First-principles data

ordered MgTe₀.₅Se₀.₅ (Cm), at a temperature of 300 K
functional: r²SCAN+rVV10
median mean free path of heat-carrying phonons: 91 nm
median phonon group velocity (heat-carrying modes): 2.1 km s⁻¹
κ-weighted median phonon relaxation time: 41 ps

Ba2Ca2Cu3HgO8 (P4/mmm), at 600 K
functional: r2SCAN meta-GGA
median mean free path of heat-carrying phonons: 2.9 nm
median phonon group velocity (heat-carrying modes): 2.4 km s⁻¹
κ-weighted median phonon relaxation time: 1.2 ps

BaCuTiS3 (Cmcm), at 300 K
functional: r2SCAN meta-GGA
median mean free path of heat-carrying phonons: 21 nm
median phonon group velocity (heat-carrying modes): 2.4 km s⁻¹
κ-weighted median phonon relaxation time: 9.0 ps

Bi₂GeO₅ (Cmc2₁), at a temperature of 300 K
functional: r2SCAN meta-GGA
median mean free path of heat-carrying phonons: 6.2 nm
median phonon group velocity (heat-carrying modes): 1.9 km s⁻¹
κ-weighted median phonon relaxation time: 4.1 ps

NaSr₃RuO₆ (R-3c), at a temperature of 300 K
functional: r2SCAN meta-GGA
median mean free path of heat-carrying phonons: 34 nm
median phonon group velocity (heat-carrying modes): 3.1 km s⁻¹
κ-weighted median phonon relaxation time: 8.7 ps

ThSiO4 (I41/amd), at 300 K
functional: r2SCAN meta-GGA
median mean free path of heat-carrying phonons: 92 nm
median phonon group velocity (heat-carrying modes): 3.1 km s⁻¹
κ-weighted median phonon relaxation time: 26 ps

ScSbSe3 (P21/m), at 300 K
functional: r²SCAN+rVV10
median mean free path of heat-carrying phonons: 59 nm
median phonon group velocity (heat-carrying modes): 2.0 km s⁻¹
κ-weighted median phonon relaxation time: 28 ps

TiMnPtAl (F-43m), at a temperature of 600 K
functional: r2SCAN meta-GGA
median mean free path of heat-carrying phonons: 37 nm
median phonon group velocity (heat-carrying modes): 3.0 km s⁻¹
κ-weighted median phonon relaxation time: 10 ps

Ba₄BiSbO (I4mm), at a temperature of 300 K
functional: r²SCAN+rVV10
median mean free path of heat-carrying phonons: 17 nm
median phonon group velocity (heat-carrying modes): 1.6 km s⁻¹
κ-weighted median phonon relaxation time: 11 ps

tin(IV) sulfide (SnS₂) (Fd-3m), at a temperature of 600 K
functional: r2SCAN meta-GGA
median mean free path of heat-carrying phonons: 49 nm
median phonon group velocity (heat-carrying modes): 2.2 km s⁻¹
κ-weighted median phonon relaxation time: 15 ps

InRuO₄ (P2/c), at a temperature of 600 K
functional: r2SCAN meta-GGA
median mean free path of heat-carrying phonons: 26 nm
median phonon group velocity (heat-carrying modes): 3.1 km s⁻¹
κ-weighted median phonon relaxation time: 7.7 ps

MgFeTi4O10 (Amm2), at 300 K
functional: r²SCAN+U
median mean free path of heat-carrying phonons: 59 nm
median phonon group velocity (heat-carrying modes): 3.9 km s⁻¹
κ-weighted median phonon relaxation time: 11 ps